Simulation summary

Formula  Method  Work of separation [J/m²]  Shortest distance across [Å]  Interface dipole [eV]
rhombohedral SrZrN<sub>2</sub>(10-14)/titanium dioxide (100) [P4<sub>2</sub>/mnm] junction  r2SCAN+rVV10  0.815  2.55  -2.57
Fm-3m AgBr(110) on P-1 Te3SeO8(001), fit 2  r2SCAN+rVV10  0.250  2.36  1.03